First-principles data

## unimolecular decomposition SBr2⁻ → Br + SBr⁻ in vacuum
ωB97M-V//ωB97X-D3(BJ) results
remark: not checked against measurements
ΔE of dissociation at 0 K: 1.63 eV

## gas-phase dissociation CaMe2⁻ → CaMe + CH3⁻
ωB97M-V//ωB97X-D3(BJ) results
remark: not checked against measurements
ΔE of dissociation at 0 K: 2.71 eV

## the gas-phase dissociation GaCl2I⁻ → GaClI + Cl⁻
ωB97M-V//ωB97X-D3(BJ) results
remark: not checked against measurements
ΔE of dissociation at 0 K: 2.45 eV

## gas-phase dissociation Ti(CF3)(OMe)3⁺ → Ti(OMe)3⁺ + CF3
ωB97M-V//ωB97X-D3(BJ) results
remark: not checked against measurements
ΔE of dissociation at 0 K: 0.46 eV